DFT results

The reaction HexSH → C6H13S* + H* (by S-H scission; HexSH = hexanethiol) on a-Al<sub>2</sub>O<sub>3</sub> slab with 7.2 surface OH per nm² (in-plane cell area 1.11 nm²) was studied in r2SCAN+rVV10 (remark: one patch of a glass that a learned potential made; the slab has a lower form), where its H–O separation at the saddle point for the bond that forms equals 1.19 Å, its S–Al separation at the saddle point for the bond that forms equals 2.39 Å, its d<sub>TS</sub>(S–H) of the bond cleaved in the reaction equals 1.70 Å and its lower bound on the saddle-point imaginary frequency equals 637 cm^-1. Within r2SCAN+rVV10, the reaction OH* + pyrrole → NC4H4* + H2O on SiOCH model surface of methylated a-SiO<sub>2</sub> (2.8 Si-CH<sub>3</sub>/nm², 1.4 OH/nm²) (in-plane cell area 1.45 nm²) (remark: one patch of a glass that a learned potential made; the slab may have a lower form) is found to have a H–O separation at the saddle point for the bond that forms of 1.13 Å, a Si–N separation at the saddle point for the bond that forms of 2.03 Å, a d<sub>TS</sub>(N–H) of the bond cleaved in the reaction of 1.39 Å, a d<sub>TS</sub>(Si–O) of the bond cleaved in the reaction of 1.79 Å, a lower bound on the saddle-point imaginary frequency of 1003 cm^-1 and a zero-point energy of the transition state less that of the separated reactants of -0.08 eV.